Pd₈Zr [I4/mmm] was studied in DFT-r2SCAN, where its magnetic moment equals 0.00 Bohr magnetons per atom.

the charge-neutral OV centre in cubic (3C) SiC subjected to (+0.5, +0.5, 0)% strain was studied in VASP (PBE, k-mesh), where its zero-phonon transition energy equals 1.026 eV, its HR factor S equals 1.15 and its radiative decay lifetime equals 73.8 ns.